Relaxed structures from a DFT study of the etch step (*N)(*O)2Si(NH2) + HF(g) → (*O)2SiF(NH2) + *NH (HF breaking the Si-N back bond, with a neighbouring group of the surface as the proton's relay) on amorphous Si2N2O with 1.7 NH2, 3.4 OH and 3.4 NH per nm²

They can include metastable forms, forms that only their symmetry keeps from distorting, and reference structures, such as a clean host or a free molecule. Many lattices were held, and may come from another functional. Learned potentials proposed many of the starting structures, and made any amorphous part.

A slab (1 F, 25 H, 38 N, 18 O and 35 Si atoms), relaxed in r2SCAN+rVV10 with the first 43 atoms held:
117
Lattice="10.922 0 0 0.0679 10.7905 0 0 0 25" pbc="T T F"
H 0.708 9.594 6
H 10.115 7.177 6.79
N 0.896 10.101 6.853
H 7.609 5.787 6.981
H 4.85 7.588 7.139
H 3.106 3.447 7.18
H 0.412 4.178 7.151
H 6.426 8.573 7.28
H 3.903 5.499 7.486
H 7.761 3.693 7.649
O 9.733 1.228 7.785
H 4.053 0.94 7.923
N 7.094 8.241 7.956
Si 10.594 10.637 7.956
N 2.712 3.195 8.079
Si 4.576 6.609 8.206
Si 7.427 6.565 8.23
Si 10.137 7.73 8.165
N 9.49 9.339 8.226
N 7.232 0.273 8.261
Si 1.631 9.395 8.302
H 3.095 9.39 8.338
N 7.762 3.069 8.437
Si 1.142 3.917 8.402
H 6.286 0.528 8.525
Si 8.35 1.501 8.583
N 0.922 7.84 8.628
Si 3.59 1.934 8.909
Si 7.85 9.495 8.861
N 6.018 6.035 9.082
N 8.939 6.819 9.06
N 0.775 10.541 9.269
N 3.588 7.161 9.469
O 0.424 2.97 9.571
N 1.164 5.246 9.554
Si 1.85 6.815 9.665
O 4.874 2.335 9.835
O 2.588 1.441 10.069
Si 8.107 3.356 10.133
N 8.503 1.684 10.305
N 9.365 4.446 10.44
Si 9.002 6.091 10.548
Si 0.161 4.258 10.594
Si 1.456 0.439 10.608
N 7.66 9.646 10.609
Si 6.161 5.462 10.728
N 6.685 3.823 10.953
Si 7.774 0.523 11.241
Si 3.831 7.168 11.191
Si 5.587 2.545 11.279
O 10.333 6.606 11.296
N 2.101 7.253 11.347
O 2.448 10.032 11.267
N 7.523 6.301 11.386
O 4.784 5.868 11.493
N 0.431 1.038 11.888
N 6.265 1.079 11.928
O 4.394 8.365 12.144
Si 1.798 8.777 12.064
N 0.128 9.103 12.068
N 0.408 4.022 12.328
Si 7.955 9.21 12.328
O 4.648 3.291 12.358
N 8.796 10.729 12.531
Si 10.416 7.638 12.56
Si 10.461 10.607 12.677
Si 0.805 2.422 12.869
Si 7.99 6.411 13.034
N 8.815 7.913 12.975
N 2.438 2.238 13.329
Si 5.912 0.183 13.419
N 6.625 9.349 13.421
Si 3.635 3.41 13.566
Si 10.745 5.081 13.745
N 0.361 6.749 13.712
N 2.303 8.692 13.712
Si 3.978 8.983 13.657
N 4.294 10.711 13.731
N 8.976 5.174 13.801
O 3.148 4.853 14.037
N 6.816 6.453 14.246
O 10.888 2.147 14.267
O 10.705 10.463 14.305
Si 3.191 1.103 14.396
O 6.545 1.076 14.633
Si 6.435 8.101 14.709
Si 1.379 7.677 14.782
O 6.754 3.751 14.863
N 4.303 2.477 14.977
Si 7.667 5.098 15.002
N 4.768 8.249 14.96
Si 0.3 0.87 15.233
N 0.634 4.572 15.17
Si 6.052 2.401 15.419
H 4.241 7.507 15.423
N 1.988 0.659 15.506
Si 2.287 5.011 15.489
H 10.759 9.068 15.542
H 0.359 3.691 15.577
H 3.767 2.98 15.783
N 2.376 6.694 15.763
O 0.516 8.487 15.91
O 7.369 8.484 15.991
H 2.258 10.722 16.186
H 7.781 7.711 16.409
O 2.973 4.101 16.596
N 8.192 5.424 16.581
H 9.529 0.903 16.69
O 10.49 0.961 16.667
H 2.272 6.936 16.744
H 9.182 5.388 16.785
H 4.182 4.519 16.978
N 6.341 2.157 17.057
F 5.191 4.761 17.163
H 6.271 1.227 17.441
H 7.626 5.098 17.354
H 6.035 2.875 17.702

A slab (1 F, 25 H, 38 N, 18 O and 35 Si atoms), relaxed in r2SCAN+rVV10 with the first 43 atoms held:
117
Lattice="10.922 0 0 0.0679 10.7905 0 0 0 25" pbc="T T F"
H 0.708 9.594 6
H 10.115 7.177 6.79
N 0.896 10.101 6.853
H 7.609 5.787 6.981
H 4.85 7.588 7.139
H 3.106 3.447 7.18
H 0.412 4.178 7.151
H 6.426 8.573 7.28
H 3.903 5.499 7.486
H 7.761 3.693 7.649
O 9.733 1.228 7.785
H 4.053 0.94 7.923
N 7.094 8.241 7.956
Si 10.594 10.637 7.956
N 2.712 3.195 8.079
Si 4.576 6.609 8.206
Si 7.427 6.565 8.23
Si 10.137 7.73 8.165
N 9.49 9.339 8.226
N 7.232 0.273 8.261
Si 1.631 9.395 8.302
H 3.095 9.39 8.338
N 7.762 3.069 8.437
Si 1.142 3.917 8.402
H 6.286 0.528 8.525
Si 8.35 1.501 8.583
N 0.922 7.84 8.628
Si 3.59 1.934 8.909
Si 7.85 9.495 8.861
N 6.018 6.035 9.082
N 8.939 6.819 9.06
N 0.775 10.541 9.269
N 3.588 7.161 9.469
O 0.424 2.97 9.571
N 1.164 5.246 9.554
Si 1.85 6.815 9.665
O 4.874 2.335 9.835
O 2.588 1.441 10.069
Si 8.107 3.356 10.133
N 8.503 1.684 10.305
N 9.365 4.446 10.44
Si 9.002 6.091 10.548
Si 0.161 4.258 10.594
Si 1.46 0.436 10.605
N 7.661 9.638 10.608
Si 6.161 5.455 10.728
N 6.682 3.819 10.953
Si 7.763 0.52 11.231
Si 3.836 7.156 11.184
Si 5.587 2.536 11.291
O 10.335 6.607 11.295
N 2.105 7.248 11.348
O 2.454 10.026 11.257
N 7.521 6.3 11.386
O 4.774 5.846 11.488
N 0.44 1.037 11.889
N 6.252 1.058 11.9
O 4.417 8.349 12.126
Si 1.805 8.777 12.057
N 0.136 9.108 12.075
N 0.435 4.025 12.324
Si 7.949 9.218 12.334
O 4.681 3.264 12.424
N 8.795 10.733 12.519
Si 10.415 7.644 12.555
Si 10.455 10.612 12.672
Si 0.822 2.419 12.864
Si 7.997 6.412 13.031
N 8.817 7.918 12.973
N 2.445 2.224 13.348
Si 5.918 0.227 13.445
N 6.635 9.366 13.446
Si 3.675 3.348 13.642
Si 4.009 8.969 13.634
Si 10.756 5.086 13.715
N 0.375 6.753 13.702
N 2.326 8.686 13.7
N 4.292 10.685 13.709
N 9.007 5.181 13.762
O 3.225 4.792 14.179
O 10.887 2.161 14.254
N 6.852 6.44 14.271
O 10.678 10.474 14.306
Si 3.176 1.039 14.391
O 6.48 1.194 14.584
Si 6.454 8.098 14.714
Si 1.386 7.696 14.759
O 6.902 3.675 14.866
N 4.781 8.225 14.944
N 4.279 2.366 15.042
Si 7.726 5.055 14.987
Si 0.268 0.885 15.23
N 0.626 4.576 15.162
H 4.246 7.491 15.403
N 1.955 0.63 15.505
Si 2.243 5.043 15.501
H 10.766 9.088 15.516
H 0.34 3.69 15.554
Si 6.074 2.457 15.651
H 3.724 2.736 15.827
N 2.365 6.712 15.774
O 0.518 8.5 15.887
O 7.357 8.486 16.021
H 2.201 10.665 16.16
H 7.761 7.715 16.449
N 8.286 5.394 16.563
O 10.444 1.028 16.651
H 9.482 1.14 16.656
H 9.28 5.55 16.681
H 2.204 6.962 16.746
F 5.423 3.641 16.777
O 2.75 4.165 16.775
H 6.953 0.634 16.886
N 6.762 1.621 16.982
H 3.696 4.216 17.009
H 7.915 4.848 17.329
H 6.565 1.893 17.932

A slab (1 F, 25 H, 38 N, 18 O and 35 Si atoms), relaxed in r2SCAN+rVV10 with the first 43 atoms held:
117
Lattice="10.922 0 0 0.0679 10.7905 0 0 0 25" pbc="T T F"
H 0.708 9.594 6
H 10.115 7.177 6.79
N 0.896 10.101 6.853
H 7.609 5.787 6.981
H 4.85 7.588 7.139
H 3.106 3.447 7.18
H 0.412 4.178 7.151
H 6.426 8.573 7.28
H 3.903 5.499 7.486
H 7.761 3.693 7.649
O 9.733 1.228 7.785
H 4.053 0.94 7.923
N 7.094 8.241 7.956
Si 10.594 10.637 7.956
N 2.712 3.195 8.079
Si 4.576 6.609 8.206
Si 7.427 6.565 8.23
Si 10.137 7.73 8.165
N 9.49 9.339 8.226
N 7.232 0.273 8.261
Si 1.631 9.395 8.302
H 3.095 9.39 8.338
N 7.762 3.069 8.437
Si 1.142 3.917 8.402
H 6.286 0.528 8.525
Si 8.35 1.501 8.583
N 0.922 7.84 8.628
Si 3.59 1.934 8.909
Si 7.85 9.495 8.861
N 6.018 6.035 9.082
N 8.939 6.819 9.06
N 0.775 10.541 9.269
N 3.588 7.161 9.469
O 0.424 2.97 9.571
N 1.164 5.246 9.554
Si 1.85 6.815 9.665
O 4.874 2.335 9.835
O 2.588 1.441 10.069
Si 8.107 3.356 10.133
N 8.503 1.684 10.305
N 9.365 4.446 10.44
Si 9.002 6.091 10.548
Si 0.161 4.258 10.594
Si 1.454 0.441 10.605
N 7.65 9.655 10.616
Si 6.159 5.46 10.727
N 6.686 3.826 10.951
Si 3.837 7.174 11.183
Si 7.769 0.535 11.258
Si 5.57 2.564 11.297
O 10.335 6.613 11.292
N 2.106 7.259 11.346
O 2.448 10.037 11.267
N 7.521 6.299 11.394
O 4.788 5.879 11.494
N 0.407 1.034 11.866
N 6.282 1.117 11.983
O 4.42 8.371 12.118
Si 1.807 8.783 12.065
N 0.136 9.109 12.102
O 4.629 3.364 12.333
N 0.434 4.028 12.312
Si 7.955 9.21 12.336
N 8.795 10.726 12.539
Si 10.42 7.638 12.561
Si 10.459 10.618 12.697
Si 0.829 2.412 12.827
Si 7.999 6.394 13.036
N 8.817 7.903 12.979
N 2.455 2.211 13.214
Si 5.939 0.212 13.481
N 6.645 9.349 13.453
Si 3.651 3.37 13.591
Si 4.022 8.982 13.633
Si 10.782 5.073 13.696
N 0.39 6.742 13.694
N 2.342 8.684 13.703
N 4.328 10.69 13.719
N 9.028 5.165 13.758
O 3.167 4.816 14.134
O 10.919 2.175 14.231
Si 3.22 1.109 14.342
N 6.898 6.421 14.327
O 10.695 10.507 14.331
O 6.611 1.038 14.723
Si 6.466 8.093 14.732
Si 1.398 7.693 14.754
N 4.3 2.404 14.864
N 4.792 8.206 14.931
Si 7.87 5.133 15.075
Si 0.343 0.923 15.235
O 7.083 3.715 15.246
N 0.61 4.575 15.166
N 2.021 0.644 15.442
H 4.241 7.492 15.404
Si 2.229 5.039 15.478
H 10.832 9.153 15.467
H 0.329 3.684 15.551
Si 6.719 2.228 15.807
H 4.02 2.726 15.784
N 2.363 6.706 15.784
O 0.501 8.491 15.862
O 7.346 8.498 16.049
H 2.303 10.733 16.143
H 7.83 7.752 16.436
N 8.527 5.63 16.576
H 9.51 5.884 16.564
O 10.608 1.12 16.674
H 9.635 1.381 16.666
H 2.153 6.949 16.748
H 7.905 0.559 16.803
N 8.004 1.574 16.796
O 2.712 4.151 16.764
F 5.657 2.498 16.999
H 3.539 4.378 17.198
H 8.322 5.101 17.411
H 7.944 1.876 17.764

A slab (1 F, 25 H, 38 N, 18 O and 35 Si atoms), relaxed in r2SCAN+rVV10 with the first 43 atoms held:
117
Lattice="10.922 0 0 0.0679 10.7905 0 0 0 25" pbc="T T F"
H 0.708 9.594 6
H 10.115 7.177 6.79
N 0.896 10.101 6.853
H 7.609 5.787 6.981
H 4.85 7.588 7.139
H 3.106 3.447 7.18
H 0.412 4.178 7.151
H 6.426 8.573 7.28
H 3.903 5.499 7.486
H 7.761 3.693 7.649
O 9.733 1.228 7.785
H 4.053 0.94 7.923
N 7.094 8.241 7.956
Si 10.594 10.637 7.956
N 2.712 3.195 8.079
Si 4.576 6.609 8.206
Si 7.427 6.565 8.23
Si 10.137 7.73 8.165
N 9.49 9.339 8.226
N 7.232 0.273 8.261
Si 1.631 9.395 8.302
H 3.095 9.39 8.338
N 7.762 3.069 8.437
Si 1.142 3.917 8.402
H 6.286 0.528 8.525
Si 8.35 1.501 8.583
N 0.922 7.84 8.628
Si 3.59 1.934 8.909
Si 7.85 9.495 8.861
N 6.018 6.035 9.082
N 8.939 6.819 9.06
N 0.775 10.541 9.269
N 3.588 7.161 9.469
O 0.424 2.97 9.571
N 1.164 5.246 9.554
Si 1.85 6.815 9.665
O 4.874 2.335 9.835
O 2.588 1.441 10.069
Si 8.107 3.356 10.133
N 8.503 1.684 10.305
N 9.365 4.446 10.44
Si 9.002 6.091 10.548
Si 0.161 4.258 10.594
Si 1.458 0.442 10.604
N 7.649 9.657 10.612
Si 6.164 5.464 10.73
N 6.686 3.826 10.956
Si 3.835 7.171 11.184
Si 7.76 0.538 11.254
Si 5.56 2.569 11.296
O 10.341 6.605 11.285
N 2.104 7.256 11.348
O 2.454 10.037 11.262
N 7.525 6.306 11.392
O 4.795 5.885 11.497
N 0.431 1.043 11.881
N 6.264 1.11 11.972
O 4.4 8.37 12.127
Si 1.808 8.784 12.058
N 0.136 9.107 12.06
O 4.582 3.372 12.296
N 0.424 4.023 12.323
Si 7.958 9.209 12.325
Si 10.426 7.639 12.544
N 8.797 10.729 12.531
Si 10.463 10.611 12.659
Si 0.833 2.421 12.862
Si 8.009 6.41 13.036
N 8.829 7.913 12.969
N 2.447 2.232 13.322
N 6.641 9.335 13.431
Si 5.934 0.184 13.463
Si 3.681 3.377 13.618
Si 3.997 8.965 13.645
Si 10.76 5.072 13.719
N 0.367 6.745 13.698
N 2.312 8.696 13.708
N 4.315 10.671 13.738
N 8.994 5.151 13.762
O 3.189 4.816 14.147
O 10.905 2.155 14.265
N 6.877 6.444 14.291
O 10.727 10.463 14.29
Si 3.26 1.121 14.375
O 6.617 1.019 14.702
Si 6.449 8.093 14.714
Si 1.379 7.681 14.762
N 4.365 2.393 14.856
O 6.728 3.74 14.883
N 4.776 8.197 14.936
Si 7.709 5.037 14.979
Si 0.312 0.871 15.209
N 0.634 4.573 15.16
Si 5.995 2.364 15.393
H 4.238 7.458 15.39
N 2.023 0.62 15.513
Si 2.266 5.037 15.512
H 10.746 9.069 15.513
H 0.303 3.731 15.607
N 2.366 6.715 15.765
O 0.512 8.501 15.886
H 2.206 10.458 15.866
O 7.35 8.525 16.01
H 7.701 7.785 16.518
N 8.271 5.211 16.57
H 9.572 0.972 16.699
O 10.534 0.982 16.658
H 9.224 5.52 16.714
H 2.237 6.96 16.742
O 2.841 4.358 16.848
H 2.424 1.368 16.876
N 6.277 2.221 17.069
H 2.802 3.416 17.098
H 8.004 4.521 17.26
H 6.205 1.283 17.445
F 2.726 1.851 17.677
H 5.761 2.848 17.674

A slab (1 F, 25 H, 38 N, 18 O and 35 Si atoms), relaxed in r2SCAN+rVV10 with the first 43 atoms held:
117
Lattice="10.922 0 0 0.0679 10.7905 0 0 0 25" pbc="T T F"
H 0.708 9.594 6
H 10.115 7.177 6.79
N 0.896 10.101 6.853
H 7.609 5.787 6.981
H 4.85 7.588 7.139
H 3.106 3.447 7.18
H 0.412 4.178 7.151
H 6.426 8.573 7.28
H 3.903 5.499 7.486
H 7.761 3.693 7.649
O 9.733 1.228 7.785
H 4.053 0.94 7.923
N 7.094 8.241 7.956
Si 10.594 10.637 7.956
N 2.712 3.195 8.079
Si 4.576 6.609 8.206
Si 7.427 6.565 8.23
Si 10.137 7.73 8.165
N 9.49 9.339 8.226
N 7.232 0.273 8.261
Si 1.631 9.395 8.302
H 3.095 9.39 8.338
N 7.762 3.069 8.437
Si 1.142 3.917 8.402
H 6.286 0.528 8.525
Si 8.35 1.501 8.583
N 0.922 7.84 8.628
Si 3.59 1.934 8.909
Si 7.85 9.495 8.861
N 6.018 6.035 9.082
N 8.939 6.819 9.06
N 0.775 10.541 9.269
N 3.588 7.161 9.469
O 0.424 2.97 9.571
N 1.164 5.246 9.554
Si 1.85 6.815 9.665
O 4.874 2.335 9.835
O 2.588 1.441 10.069
Si 8.107 3.356 10.133
N 8.503 1.684 10.305
N 9.365 4.446 10.44
Si 9.002 6.091 10.548
Si 0.161 4.258 10.594
Si 1.457 0.441 10.607
N 7.653 9.656 10.614
Si 6.162 5.464 10.728
N 6.687 3.827 10.955
Si 3.833 7.175 11.19
Si 7.766 0.535 11.253
Si 5.572 2.561 11.286
O 10.336 6.603 11.295
N 2.102 7.254 11.349
O 2.449 10.035 11.269
N 7.523 6.307 11.384
O 4.793 5.887 11.497
N 0.428 1.041 11.882
N 6.264 1.103 11.96
O 4.388 8.372 12.147
Si 1.802 8.78 12.064
N 0.131 9.104 12.066
O 4.596 3.354 12.293
N 0.41 4.021 12.327
Si 7.953 9.215 12.331
N 8.797 10.731 12.537
Si 10.416 7.641 12.553
Si 10.464 10.61 12.674
Si 0.82 2.417 12.866
Si 7.988 6.415 13.029
N 8.817 7.914 12.973
N 2.44 2.235 13.326
N 6.629 9.346 13.43
Si 5.918 0.189 13.454
Si 3.673 3.375 13.586
Si 10.732 5.076 13.715
N 0.357 6.744 13.709
N 2.303 8.686 13.716
Si 3.981 8.984 13.664
N 4.3 10.696 13.75
N 8.973 5.166 13.777
O 3.168 4.836 14.06
O 10.892 2.147 14.264
N 6.828 6.45 14.254
O 10.734 10.46 14.299
Si 3.236 1.135 14.415
O 6.585 1.042 14.684
Si 6.441 8.099 14.713
Si 1.366 7.688 14.773
N 4.343 2.444 14.894
O 6.734 3.759 14.896
Si 7.676 5.083 14.991
N 4.771 8.234 14.961
Si 0.322 0.87 15.228
N 0.617 4.566 15.157
Si 6.004 2.387 15.398
Si 2.248 5.04 15.417
H 4.253 7.493 15.429
N 2.009 0.691 15.525
H 0.356 3.66 15.521
H 10.758 9.079 15.547
N 2.352 6.69 15.774
O 0.501 8.478 15.912
O 7.367 8.474 16.004
H 2.281 10.772 16.222
H 3.326 3.343 16.317
H 7.767 7.699 16.428
N 8.264 5.392 16.554
H 9.535 0.888 16.657
O 10.496 0.958 16.657
O 2.93 4.181 16.654
H 9.265 5.452 16.685
H 2.192 6.919 16.751
N 6.298 2.21 17.06
H 4.338 4.828 17.101
F 5.242 5.104 17.274
H 7.804 4.984 17.356
H 6.189 1.303 17.489
H 6.047 2.957 17.691

A slab (1 F, 25 H, 38 N, 18 O and 35 Si atoms), relaxed in r2SCAN+rVV10 with the first 43 atoms held:
117
Lattice="10.922 0 0 0.0679 10.7905 0 0 0 25" pbc="T T F"
H 0.708 9.594 6
H 10.115 7.177 6.79
N 0.896 10.101 6.853
H 7.609 5.787 6.981
H 4.85 7.588 7.139
H 3.106 3.447 7.18
H 0.412 4.178 7.151
H 6.426 8.573 7.28
H 3.903 5.499 7.486
H 7.761 3.693 7.649
O 9.733 1.228 7.785
H 4.053 0.94 7.923
N 7.094 8.241 7.956
Si 10.594 10.637 7.956
N 2.712 3.195 8.079
Si 4.576 6.609 8.206
Si 7.427 6.565 8.23
Si 10.137 7.73 8.165
N 9.49 9.339 8.226
N 7.232 0.273 8.261
Si 1.631 9.395 8.302
H 3.095 9.39 8.338
N 7.762 3.069 8.437
Si 1.142 3.917 8.402
H 6.286 0.528 8.525
Si 8.35 1.501 8.583
N 0.922 7.84 8.628
Si 3.59 1.934 8.909
Si 7.85 9.495 8.861
N 6.018 6.035 9.082
N 8.939 6.819 9.06
N 0.775 10.541 9.269
N 3.588 7.161 9.469
O 0.424 2.97 9.571
N 1.164 5.246 9.554
Si 1.85 6.815 9.665
O 4.874 2.335 9.835
O 2.588 1.441 10.069
Si 8.107 3.356 10.133
N 8.503 1.684 10.305
N 9.365 4.446 10.44
Si 9.002 6.091 10.548
Si 0.161 4.258 10.594
Si 1.453 0.442 10.606
N 7.65 9.661 10.62
Si 6.16 5.464 10.728
N 6.688 3.829 10.953
Si 3.838 7.184 11.183
Si 7.767 0.541 11.265
Si 5.563 2.573 11.295
O 10.333 6.614 11.296
N 2.106 7.264 11.346
O 2.444 10.042 11.279
N 7.521 6.301 11.393
O 4.796 5.896 11.498
N 0.396 1.033 11.861
N 6.281 1.131 11.998
O 4.416 8.382 12.12
Si 1.807 8.784 12.075
N 0.135 9.11 12.113
O 4.59 3.398 12.278
N 0.435 4.026 12.308
Si 7.952 9.212 12.341
N 8.793 10.729 12.549
Si 10.416 7.64 12.567
Si 10.458 10.619 12.702
Si 0.832 2.407 12.817
Si 7.994 6.391 13.035
N 8.812 7.903 12.983
N 2.457 2.197 13.19
Si 5.947 0.218 13.495
N 6.645 9.349 13.459
Si 3.632 3.386 13.553
Si 4.025 8.982 13.643
Si 10.778 5.076 13.684
N 9.026 5.164 13.749
N 0.389 6.742 13.696
N 2.344 8.68 13.713
N 4.339 10.69 13.744
O 3.116 4.817 14.101
O 10.929 2.173 14.228
Si 3.239 1.13 14.338
N 6.896 6.408 14.331
O 10.708 10.512 14.341
O 6.655 1.031 14.733
Si 6.467 8.087 14.736
N 4.303 2.432 14.801
Si 1.406 7.677 14.763
N 4.793 8.194 14.936
Si 7.894 5.14 15.084
Si 0.367 0.927 15.233
N 0.576 4.572 15.163
O 7.166 3.69 15.3
H 4.25 7.464 15.393
N 2.047 0.674 15.456
H 0.276 3.674 15.513
Si 2.209 5.01 15.472
H 10.855 9.152 15.468
H 4.27 2.782 15.748
Si 6.839 2.188 15.831
N 2.359 6.671 15.784
O 0.517 8.487 15.87
O 7.354 8.49 16.048
H 2.328 10.744 16.137
H 7.854 7.743 16.419
H 9.555 5.894 16.547
N 8.563 5.684 16.564
O 10.676 1.154 16.689
H 9.691 1.378 16.703
H 7.976 0.509 16.849
N 8.096 1.522 16.832
O 2.771 4.175 16.757
H 2.204 6.919 16.757
F 5.707 2.376 16.958
H 2.371 3.322 16.954
H 8.322 5.219 17.428
H 8.028 1.837 17.795

A slab (1 F, 25 H, 38 N, 18 O and 35 Si atoms), relaxed in r2SCAN+rVV10 with the first 43 atoms held:
117
Lattice="10.922 0 0 0.0679 10.7905 0 0 0 25" pbc="T T F"
H 0.708 9.594 6
H 10.115 7.177 6.79
N 0.896 10.101 6.853
H 7.609 5.787 6.981
H 4.85 7.588 7.139
H 3.106 3.447 7.18
H 0.412 4.178 7.151
H 6.426 8.573 7.28
H 3.903 5.499 7.486
H 7.761 3.693 7.649
O 9.733 1.228 7.785
H 4.053 0.94 7.923
N 7.094 8.241 7.956
Si 10.594 10.637 7.956
N 2.712 3.195 8.079
Si 4.576 6.609 8.206
Si 7.427 6.565 8.23
Si 10.137 7.73 8.165
N 9.49 9.339 8.226
N 7.232 0.273 8.261
Si 1.631 9.395 8.302
H 3.095 9.39 8.338
N 7.762 3.069 8.437
Si 1.142 3.917 8.402
H 6.286 0.528 8.525
Si 8.35 1.501 8.583
N 0.922 7.84 8.628
Si 3.59 1.934 8.909
Si 7.85 9.495 8.861
N 6.018 6.035 9.082
N 8.939 6.819 9.06
N 0.775 10.541 9.269
N 3.588 7.161 9.469
O 0.424 2.97 9.571
N 1.164 5.246 9.554
Si 1.85 6.815 9.665
O 4.874 2.335 9.835
O 2.588 1.441 10.069
Si 8.107 3.356 10.133
N 8.503 1.684 10.305
N 9.365 4.446 10.44
Si 9.002 6.091 10.548
Si 0.161 4.258 10.594
Si 1.454 0.443 10.604
N 7.644 9.666 10.621
Si 6.16 5.465 10.727
N 6.687 3.831 10.953
Si 3.839 7.185 11.185
Si 7.765 0.546 11.269
Si 5.563 2.574 11.297
O 10.335 6.603 11.297
N 2.108 7.261 11.347
O 2.447 10.045 11.278
N 7.521 6.307 11.389
O 4.799 5.899 11.5
N 0.395 1.037 11.854
N 6.286 1.142 12.015
O 4.411 8.385 12.125
Si 1.806 8.783 12.067
N 0.134 9.104 12.072
O 4.575 3.397 12.267
N 0.42 4.02 12.316
Si 7.949 9.219 12.341
N 8.796 10.731 12.547
Si 10.417 7.643 12.555
Si 10.463 10.609 12.677
Si 0.82 2.401 12.829
Si 7.99 6.409 13.03
N 8.816 7.912 12.975
N 2.447 2.194 13.207
Si 5.957 0.226 13.517
Si 3.628 3.383 13.548
N 6.645 9.356 13.461
Si 4.015 8.991 13.645
Si 10.758 5.081 13.685
N 0.377 6.746 13.697
N 2.333 8.685 13.71
N 9.003 5.167 13.751
N 4.343 10.697 13.753
O 3.106 4.811 14.094
O 10.924 2.146 14.247
N 6.881 6.439 14.313
O 10.752 10.469 14.298
Si 3.239 1.131 14.351
Si 6.453 8.103 14.738
O 6.69 1.011 14.765
N 4.317 2.434 14.797
Si 1.397 7.679 14.763
N 4.78 8.211 14.943
Si 7.825 5.134 15.049
Si 0.364 0.876 15.226
O 6.965 3.748 15.167
N 0.558 4.57 15.162
H 4.244 7.473 15.395
N 2.05 0.683 15.48
H 0.287 3.642 15.46
Si 2.195 5.006 15.462
H 10.829 9.125 15.51
H 4.245 2.797 15.737
Si 6.798 2.249 15.785
N 2.351 6.665 15.778
O 0.519 8.474 15.889
O 7.313 8.486 16.073
H 2.342 10.768 16.175
H 7.932 7.8 16.358
N 8.529 5.534 16.547
H 9.648 1.308 16.625
H 9.529 5.681 16.601
O 10.609 0.998 16.665
O 2.762 4.163 16.742
N 8.2 1.996 16.79
H 2.196 6.912 16.75
F 5.68 2.225 16.941
H 2.362 3.309 16.936
H 8.513 2.872 17.2
H 8.106 5.357 17.444
H 7.959 1.382 17.566

A slab (1 F, 25 H, 38 N, 18 O and 35 Si atoms), relaxed in r2SCAN+rVV10 with the first 43 atoms held:
117
Lattice="10.922 0 0 0.0679 10.7905 0 0 0 25" pbc="T T F"
H 0.708 9.594 6
H 10.115 7.177 6.79
N 0.896 10.101 6.853
H 7.609 5.787 6.981
H 4.85 7.588 7.139
H 3.106 3.447 7.18
H 0.412 4.178 7.151
H 6.426 8.573 7.28
H 3.903 5.499 7.486
H 7.761 3.693 7.649
O 9.733 1.228 7.785
H 4.053 0.94 7.923
N 7.094 8.241 7.956
Si 10.594 10.637 7.956
N 2.712 3.195 8.079
Si 4.576 6.609 8.206
Si 7.427 6.565 8.23
Si 10.137 7.73 8.165
N 9.49 9.339 8.226
N 7.232 0.273 8.261
Si 1.631 9.395 8.302
H 3.095 9.39 8.338
N 7.762 3.069 8.437
Si 1.142 3.917 8.402
H 6.286 0.528 8.525
Si 8.35 1.501 8.583
N 0.922 7.84 8.628
Si 3.59 1.934 8.909
Si 7.85 9.495 8.861
N 6.018 6.035 9.082
N 8.939 6.819 9.06
N 0.775 10.541 9.269
N 3.588 7.161 9.469
O 0.424 2.97 9.571
N 1.164 5.246 9.554
Si 1.85 6.815 9.665
O 4.874 2.335 9.835
O 2.588 1.441 10.069
Si 8.107 3.356 10.133
N 8.503 1.684 10.305
N 9.365 4.446 10.44
Si 9.002 6.091 10.548
Si 0.161 4.258 10.594
Si 1.454 0.442 10.605
N 7.644 9.669 10.616
Si 6.161 5.466 10.728
N 6.687 3.831 10.954
Si 3.838 7.18 11.185
Si 7.766 0.547 11.268
Si 5.562 2.575 11.296
O 10.336 6.6 11.297
N 2.107 7.257 11.347
O 2.45 10.042 11.276
N 7.522 6.307 11.392
O 4.797 5.893 11.499
N 0.4 1.036 11.858
N 6.287 1.144 12.014
O 4.408 8.378 12.128
Si 1.807 8.781 12.065
N 0.135 9.101 12.061
O 4.576 3.384 12.276
N 0.413 4.017 12.319
Si 7.954 9.218 12.326
N 8.798 10.729 12.543
Si 10.422 7.641 12.553
Si 10.465 10.605 12.671
Si 0.814 2.401 12.841
Si 7.997 6.415 13.033
N 8.82 7.916 12.968
N 2.441 2.196 13.228
N 6.638 9.355 13.432
Si 5.948 0.221 13.503
Si 3.636 3.372 13.562
Si 4.009 8.986 13.645
Si 10.752 5.077 13.695
N 0.374 6.744 13.699
N 2.329 8.681 13.71
N 8.995 5.171 13.763
N 4.336 10.693 13.751
O 3.134 4.806 14.108
O 10.909 2.131 14.253
N 6.878 6.454 14.309
O 10.749 10.449 14.29
Si 3.229 1.121 14.363
Si 6.454 8.108 14.708
O 6.698 0.965 14.775
N 4.324 2.412 14.813
Si 1.398 7.672 14.767
N 4.783 8.212 14.944
O 6.895 3.727 15.046
Si 7.778 5.111 15.03
N 0.582 4.556 15.146
Si 0.347 0.856 15.227
H 4.251 7.462 15.384
N 2.036 0.669 15.488
H 0.261 3.675 15.52
Si 2.206 5.001 15.464
H 10.817 9.095 15.538
Si 6.792 2.256 15.744
H 4.224 2.785 15.749
N 2.363 6.662 15.775
O 0.536 8.469 15.905
O 7.396 8.471 16
H 7.49 9.412 16.181
H 2.322 10.744 16.174
H 9.621 1.288 16.623
N 8.428 5.289 16.594
O 10.571 0.942 16.66
N 8.236 2.132 16.718
O 2.772 4.158 16.746
H 9.063 6.071 16.715
H 2.194 6.904 16.747
H 8.666 3.051 16.835
F 5.72 2.172 16.941
H 2.333 3.332 16.972
H 7.777 5.27 17.37
H 8.003 1.81 17.654
